First-principles data

1. rhombohedral Tl₆SiCS₇ (21̄1̄3) surface [R3, rhombohedral]: r2SCAN+rVV10 (remark: perhaps lowered by a distortion) surface energy per unit area 0.27 J/m²
2. tetragonal YPt₅Si [P4/mmm, tetragonal]: r2SCAN formation energy -0.98 eV atom⁻¹